compound; space group; case; method; remark; result
tetragonal ordered In0.5Ga0.5S; I4/mcm, no. 140; -; DFT-r2SCAN; -; "ρ 4.400 g/cm^3; average nearest-neighbor distance 2.487 Å; length of lattice vector a 7.851 Å; lattice constant c 6.090 Å; average nearest-neighbor distance around S (CN = 2) 2.301 Å"
tetragonal La2 N2 Pt1; I4/mmm, no. 139; -; MACE-MPA-0 (machine-learned potential); -; "elastic modulus C44 40.90 GPa; Hill-averaged Poisson ratio 0.296; longitudinal sound velocity v_l (polycrystalline) 4.055 km s⁻¹; transverse acoustic velocity v_T in polycrystalline form 2.182 km s⁻¹; Debye temperature from elastic constants 276.8 K"
monoclinic La2 Mg1 Mo1 O6; C2/m, no. 12; -; DFT-r2SCAN; -; "length of lattice vector a 9.727 Å; b-axis length 5.545 Å; lattice constant c 5.736 Å"
trigonal Ba1 Cl6 In1 Li1; P312, no. 149; Se replacing Cl (Se_Cl), dopant: Se, 5.56%; DFT-PBEsol; -; "calculated widest band gap in the vicinity of the Fermi level 1.987 eV; calculated highest occupied to lowest unoccupied eigenvalue gap 0.479 eV"
monoclinic Al4 Cr1 Pt2; C2/m, no. 12; Si replacing Al (Si_Al) (11-fold site), 1 out of 24; PET-OMat-S (machine-learned potential); -; substitution energy 0.80 eV
La2Fe2In; P4/mbm; Ag substituting for In, 1 in 6; DFT-r2SCAN; -; "DOS near E_F (about ±0.4 eV) 0.753 states/eV per atom; spin polarisation near the Fermi level -18.37 %; net μ_spin per cell 23.15 μ_B; maximum atom-resolved spin moment 2.645 μ_B"
tetragonal Pd1 Sn2 Sr1 Zn1; P4/nmm, no. 129; (100)-oriented surface, t_film = 6.8 Å; DFT-PBEsol; -; E_vac − E_F 3.91 eV
orthorhombic ordered Ge1.5Si1.5C; Pmm2, no. 25; -; BLYP; -; DOS near E_F (about ±0.4 eV) 0.052 states/eV per atom
orthorhombic Hf2 Mo1 Si2 Ta1; Pmn21, no. 31; -; PET-OMAD-S (machine-learned potential); -; ΔE_f -0.76 eV per atom
tetragonal As2 Ba1 Ni1 V1; I-4m2, no. 119; -; SOGGA; -; calculated electronic band gap 0.00 eV
monoclinic Cl3 Ge1 K1; P21/m, no. 11; Sb replacing Ge (Sb_Ge), 1 out of 6; DFT-HSE06; -; "length of lattice vector a 5.730 Å; b-axis length 7.129 Å; lattice constant c 8.263 Å; average distance from the dopant site to its 3 nearest neighbors 2.590 Å; per-atom volume change ΔV/V_0 2.465 %"
EuPdGe3; I4mm; (100) surface, 6.6 Å film; DFT-PBEsol; doubtful; DOS near E_F (about ±0.2 eV) 1.098 states/eV per atom
trigonal C6 K2 N6 Pt1; P-31m, no. 162; Al replacing C (Al_C), 1 out of 18; HISS; -; "calculated widest band gap in the vicinity of the Fermi level 3.583 eV; calculated highest occupied to lowest unoccupied eigenvalue gap 3.583 eV; net μ_spin per cell 1 μ_B; maximum atom-resolved spin moment 0.662 μ_B"
hexagonal C2 Ge1 Hf4 P1; P-6m2, no. 187; (11-20)-oriented surface, t_film = 8.3 Å; PET-OMat-S (machine-learned potential); -; E_surf 2.13 J/m²
La3Ir4P4; Immm; neutral La vacancy (14-fold site), 33-atom cell, from the pure elements; DFT-PBEsol; -; defect formation energy 4.73 eV
cubic ordered Mg2Si0.25Sn0.75; Pm-3m, no. 221; In replacing Sn (In_Sn), 1 out of 6; DFT (LDA); doubtful: it includes the strain energy of another functional's geometry; substitution energy 0.59 eV
monoclinic Ag1 Au2 Pd3 Sn6; C2/m, no. 12; (100)-oriented surface, t_film = 19.8 Å; DFT-PBEsol; -; calculated electronic band gap 0.00 eV
Cs2GeBrCl4I; I4mm; -; AM05; doubtful: it includes the strain energy of another functional's geometry; mixing enthalpy with respect to I4mm Cs2GeCl5I and I4mm Cs2GeBr5I 0.785 meV per atom
In2Al5P2As5; R3m; -; PET-MAD-S 1.6 (machine-learned potential); -; "VRH shear modulus G 36.39 GPa; VRH Young's modulus 92.45 GPa; elastic modulus C11 122.8 GPa; elastic modulus C12 43.15 GPa; elastic modulus C13 34.07 GPa; elastic modulus C33 135.9 GPa"
Sr2NiGe2; C2/m; -; DFT-PBEsol; -; V/N 23.4 Å³/atom
rhombohedral As2 Au3 K1 Na2; R-3m, no. 166; neutral vacancy on the As sublattice (V_As), 32-atom host supercell, chemical potentials taken from the elemental phases; r²SCAN+rVV10; -; defect formation energy 2.14 eV
scheelite ScVO4; -; W replacing vanadium (W_V), 1 out of 8; DFT-r2SCAN; -; "net μ_spin per cell 1 μ_B; maximum atom-resolved spin moment 0.743 μ_B"
tetragonal Rh1 Sb2 Ti5; I4/mcm, no. 140; (101)-oriented surface, t_film = 4.6 Å; PET-MAD-S 1.6 (machine-learned potential); -; E_surf 1.48 J/m²
orthorhombic Mo1 Nb1 W2; Immm, no. 71; (010)-oriented surface, t_film = 9.0 Å; r²SCAN+SOC; -; DOS near E_F (about ±0.2 eV) 0.617 states/eV per atom